We ran DFT-HSE06 on ZnHgBi2As2 (Pm) and found that its electronic density of states near the Fermi level (within about 0.2 eV) is 0.314 states/eV per atom.
When Cu4Hg (I4/m, no. 87) (uniaxially strained by +1% along [110]) is calculated with optB88-vdW, the electronic density of states near the Fermi level (within about 0.2 eV) is 0.273 states/eV per atom.
We ran DFT (LDA) on In4IrCoSr2 (Amm2, no. 38) and found that its electronic density of states near the Fermi level (within about 0.2 eV) is 0.703 states/eV per atom.
When ZrVCN (R3m, no. 160) is calculated with DFT-PBEsol, the electronic density of states near the Fermi level (within about 0.2 eV) is 0.438 states/eV per atom, the mean Fermi velocity ⟨vF⟩ is 4.093 10⁵ m/s, the G_Hill is 182.3 GPa, the E_VRH is 448.8 GPa, the C11 is 504.5 GPa and the C12 is 152.5 GPa.
We ran SCAN on ZnRhMg (Imma, no. 74) and found that its electronic density of states near the Fermi level (within about 0.2 eV) is 0.385 states/eV per atom.
When PdNO2Br6 (Cmmm, no. 65) (at 1.5 GPa) is calculated with AM05, the electronic density of states near the Fermi level (within about 0.2 eV) is 0.800 states/eV per atom.
We ran DFT-r2SCAN on Ge7C (Cm, no. 8) and found that its electronic density of states near the Fermi level (within about 0.2 eV) is 0.108 states/eV per atom.
We ran DFT-r2SCAN on Ru2GaGe (Fm-3m) and found that its electronic density of states near the Fermi level (within about 0.2 eV) is 0.510 states/eV per atom and its mean Fermi velocity ⟨vF⟩ is 5.421 10⁵ m/s.
We ran HISS on TbCu2Al3 (P6/mmm) and found that its electronic density of states near the Fermi level (within about 0.2 eV) is 0.195 states/eV per atom, its spin polarization around the Fermi energy is 11.23 % and its maximum site-projected spin moment is 6.108 Bohr magnetons.
When MoTi2 (I4/mmm, no. 139) is calculated with r²SCAN+SOC, the electronic density of states near the Fermi level (within about 0.2 eV) is 1.529 states/eV per atom.
We ran WC on Sn2CuAuNi4 (Amm2, no. 38) and found that its electronic density of states near the Fermi level (within about 0.2 eV) is 0.602 states/eV per atom.
We ran DFT-r2SCAN on InVO2 (R-3m, no. 166) and found that its electronic density of states near the Fermi level (within about 0.2 eV) is 0.520 states/eV per atom, its mean Fermi velocity ⟨vF⟩ is 1.790 10⁵ m/s, its spin polarization around the Fermi energy is 78.82 % and its maximum site-projected spin moment is 1.553 Bohr magnetons.
When BaLu2Ag3 (P4/mmm) is calculated with WC, the electronic density of states near the Fermi level (within about 0.2 eV) is 0.627 states/eV per atom.
We ran DFT (LDA) on Au2TlSb (Pm, no. 6) and found that its electronic density of states near the Fermi level (within about 0.2 eV) is 0.383 states/eV per atom.
We ran DFT-PBEsol on Ta3W2 (C2/m, no. 12) (lattice parameters set to Nb2Ta3 values) and found that its electronic density of states near the Fermi level (within about 0.2 eV) is 0.897 states/eV per atom.
We ran AM05 on Pd2Pt (Cmcm, no. 63) (-4.5% [001] uniaxial strain, lateral dimensions fixed) and found that its electronic density of states near the Fermi level (within about 0.2 eV) is 1.810 states/eV per atom.
We ran DFT-r2SCAN on Ru3NbSi2 (P4/mmm, no. 123) and found that its electronic density of states near the Fermi level (within about 0.2 eV) is 0.514 states/eV per atom, its direction-averaged ωp is 5.857 eV, its ωp (basal plane) is 6.790 eV, its ħω_p,c is 3.274 eV, its orientationally averaged ρλ figure of merit is 9.122 10⁻¹⁶ Ω m² and its product of resistivity and electron mean free path in the ab plane is 6.715 10⁻¹⁶ Ω m².
When Pd7Li (Fm-3m) (on the lattice of Pd7Ni) is calculated with optB86b-vdW+SOC, the electronic density of states near the Fermi level (within about 0.2 eV) is 1.485 states/eV per atom.
We ran DFT-PBEsol on RhBa2 (P63mc, no. 186) and found that its electronic density of states near the Fermi level (within about 0.2 eV) is 0.668 states/eV per atom, its G_Hill is 5.95 GPa, its E_VRH is 15.42 GPa, its C11 is 30.55 GPa, its C12 is 13.22 GPa and its C13 is 6.79 GPa.
When FeMn2Ti3 (P4/mmm, no. 123) is calculated with GAM (remark: doubtful), the electronic density of states near the Fermi level (within about 0.2 eV) is 1.174 states/eV per atom, the spin polarization around the Fermi energy is -45.11 % and the maximum site-projected spin moment is 2.490 Bohr magnetons.
We ran vdW-DF-cx on Pd2LaB2C (I4/mmm, no. 139) and found that its electronic density of states near the Fermi level (within about 0.2 eV) is 0.356 states/eV per atom.
When InGaPSb (R3m) (+1.2% uniaxial strain along [0001]) is calculated with DFT-HSE06, the electronic density of states near the Fermi level (within about 0.2 eV) is 0.035 states/eV per atom, the E_strained − E_unstrained is 1.325 meV/atom and the uniaxial stress (+ tensile, − compressive) is 1.290 GPa.
When SnNiSc (P63mc, no. 186) is calculated with SG4, the electronic density of states near the Fermi level (within about 0.2 eV) is 0.712 states/eV per atom.
When ordered YIn0.5Al0.5 (Amm2, no. 38) is calculated with DFT-r2SCAN, the electronic density of states near the Fermi level (within about 0.2 eV) is 0.816 states/eV per atom, the direction-averaged ωp is 3.147 eV and the orientationally averaged ρλ figure of merit is 17.92 10⁻¹⁶ Ω m².
When Ag3Pt2 (R-3m, no. 166) is calculated with PBEsol+SOC, the electronic density of states near the Fermi level (within about 0.2 eV) is 0.411 states/eV per atom.
When Ru3Ir2Ag (P3m1) is calculated with LDA+SOC, the electronic density of states near the Fermi level (within about 0.2 eV) is 0.966 states/eV per atom.
When V2Nb2CN3 (Amm2) is calculated with DFT-PBEsol, the electronic density of states near the Fermi level (within about 0.2 eV) is 0.510 states/eV per atom, the G_Hill is 205.0 GPa, the E_VRH is 508.4 GPa, the polycrystalline Poisson's ratio ν (Hill average) is 0.240, the vL (polycrystal) is 9.045 km/s and the vt (polycrystal) is 5.291 km/s.
When Ru2CaSiGe (I4mm, no. 107) (lattice parameters set to CaCo2SiGe values) is calculated with vdW-DF-cx, the electronic density of states near the Fermi level (within about 0.2 eV) is 0.670 states/eV per atom.
We ran DFT-HSE06 on LaAgMgAl4 (P4/mmm) (on the lattice of LaAgMgIn4) and found that its electronic density of states near the Fermi level (within about 0.2 eV) is 0.410 states/eV per atom.
When BaPdGe3 (I4mm) is calculated with r²SCAN-L, the electronic density of states near the Fermi level (within about 0.2 eV) is 0.415 states/eV per atom.
When MoSiSb (I4mm, no. 107) is calculated with DFT-r2SCAN, the electronic density of states near the Fermi level (within about 0.2 eV) is 0.464 states/eV per atom, the mean Fermi velocity ⟨vF⟩ is 6.594 10⁵ m/s, the direction-averaged ωp is 6.023 eV, the ωp (basal plane) is 5.621 eV, the ħω_p,c is 6.756 eV and the orientationally averaged ρλ figure of merit is 10.20 10⁻¹⁶ Ω m².
When Ga3N2As (I-4m2, no. 119) is calculated with DFT-r2SCAN, the electronic density of states near the Fermi level (within about 0.2 eV) is 0.073 states/eV per atom.